DFT results

Crystal & Space group & System & Method & Remark & Result & measured \\
\hline
ordered Si$_{0.5}$Ge$_{0.5}$ & P3m1 & at p = 2 GPa & GFN1-xTB (tight binding) & doubtful: the gap is so narrow that the bands may be crossed or inverted & calculated direct gap E$_g$,dir 0.297 eV & - \\
rutile stannic oxide & P4$_2$/mnm & under biaxial strain of +1% in the (001) plane & PBE+D3 & without LO-TO splitting & highest optical phonon frequency at Γ 683 1/cm & unstrained SnO2 (rutile, P42/mnm): highest zone-centre phonon 782 cm⁻¹ (single crystal, B2g) \\
AgNiCu$_2$Al$_4$ & Pmmm & under biaxial strain of +4.5% in the (001) plane & r2SCAN meta-GGA & - & density of states within about 0.2 eV of the Fermi energy 0.219 states/eV per atom & - \\
ordered Ge$_{0.5}$Si$_{0.5}$O$_2$ & P2$_1$ & under biaxial strain of -1.5% in the (001) plane & PET-OMat-S (machine-learned potential) & without LO-TO splitting & highest optical phonon frequency at Γ 1128 1/cm & - \\
bismuth(III) sulfide & - & 2D form & DFT-LDA & - & IP 6.45 eV & - \\
wurtzite gallium(III) arsenide & - & uniaxially strained by +3.6% along [11-20] & GFN1-xTB (tight binding) & - & strain energy 7.140 meV/atom; uniaxial stress (tension positive) 2.573 GPa & - \\
ordered Ca$_{0.5}$Sr$_{0.5}$TiO$_3$ & Amm2 & under biaxial strain of -3% in the (001) plane & r2SCAN+D3(BJ)-ATM & - & calculated band gap 2.59 eV & - \\
ordered Ge$_{0.25}$Si$_{0.75}$ & Cm & - & HSE06@PBE & - & calculated direct gap E$_g$,dir 1.224 eV & - \\